DFT results

Compound	System	Theory	Remark	Average N-W distance in the surface bonds [Å]	Mean Bader charge summed over the atoms of a molecule's largest adsorbed fragment [e]	Change in the cell's dipole moment from the uninhibited surface (positive if its positive end points outward) [e Å]
W native oxide, modeled as a-WO3 with 4.1 OH/nm²	inhibitor layer of aniline (bound by aniline + OH* → C6H6N* + H2O), inhibitor coverage 0.7 nm⁻² (molecules), 1.46 nm² cell	r2SCAN+rVV10	one patch of a glass that a learned potential made; this layer may not form	1.95	-0.23	0.37